DFT results

| formula | symmetry | system | method | remark | result |
|---|---|---|---|---|---|
| YPtAs | P6$_3$/mmc, No. 194 | neutral As on the Pt site (As$_{\mathrm{Pt}}$), calculated in a cell of 36 atoms | HSE06 hybrid DFT | - | density of states within about 0.4 eV of the Fermi energy 0.231 states/eV per atom |
| Hf$_5$TiC$_2$N$_4$ | P$\bar{3}$m1, No. 164 | neutral Hf vacancy (V$_{\mathrm{Hf}}$) (site 3 of 3), calculated in a cell of 36 atoms | GGA-PBEsol | - | density of states within about 0.4 eV of the Fermi energy 0.236 states/eV per atom |
| AuCu$_2$Sn$_3$ | P6$_3$/mmc, No. 194 | neutral Au on the Cu site (Au$_{\mathrm{Cu}}$), calculated in a cell of 36 atoms | SG4 | - | density of states within about 0.4 eV of the Fermi energy 0.318 states/eV per atom |
| MgLaSn | P4/nmm, No. 129 | neutral C interstitial (C$_{\mathrm{i}}$), calculated in a cell of 24 atoms | optB88-vdW | - | density of states within about 0.4 eV of the Fermi energy 0.610 states/eV per atom |
| MgZrCo | Cmcm, No. 63 | - | r2SCAN meta-GGA | - | density of states within about 0.4 eV of the Fermi energy 0.677 states/eV per atom |
| CaRh$_4$P$_3$ | P4/mmm, No. 123 | neutral P vacancy (V$_{\mathrm{P}}$) (8-fold site), calculated in a cell of 32 atoms | SCAN+rVV10 | - | density of states within about 0.4 eV of the Fermi energy 0.320 states/eV per atom |
| Ru2Al3 | I4/mmm | W substituting for Ru, 1 in 10 | GGA-PBEsol | - | density of states within about 0.4 eV of the Fermi energy 0.321 states/eV per atom |
| MnCoGa2 | I4/mmm | - | GGA-PBEsol | - | density of states within about 0.4 eV of the Fermi energy 0.678 states/eV per atom; max. atomic spin moment m$_s$ 2.606 Bohr magnetons |
| MgHfAgZn | F$\bar{4}$3m, No. 216 | - | r2SCAN-L | doubtful | density of states within about 0.4 eV of the Fermi energy 0.384 states/eV per atom |
| ZrTaSn$_2$Se$_8$ | P2/m, No. 10 | - | DFT-LDA | - | density of states within about 0.4 eV of the Fermi energy 0.306 states/eV per atom |
| NbW$_3$CN$_3$ | P$\bar{6}$m2, No. 187 | Sb-for-W substitution (Sb$_{\mathrm{W}}$), substituted fraction x = 1/9 | GGA-PBEsol | - | density of states within about 0.4 eV of the Fermi energy 0.355 states/eV per atom |
| Nb$_4$VC$_2$N$_3$ | Amm2, No. 38 | - | GGA-PBEsol | - | density of states within about 0.4 eV of the Fermi energy 0.499 states/eV per atom |